HSE06 ΔSCF on r2SCAN+rVV10 geometries run on amorphous HfO2 with a surface OH density of 6.7 nm⁻², surface Hf atom (bonded to 6 O, and to C of the adsorbate; 3.1 Å below the adsorbate-free surface's top heavy atom; one of 2 alike) beside intact adsorbed CH2, θ = 0.84 nm⁻² (remark: its lab check passed, but had no case like this; one small patch, and a learned potential made the glass; its calibration, in a metal, may not carry over; at best metastable, as a reacted form is lower; a bond of the surface opens; less sure for a transition metal in a compound) finished: core-level Hf 4f7/2 binding energy (from the vacuum level of the adsorbate-free surface, calibrated to one measured line) = 20.71 eV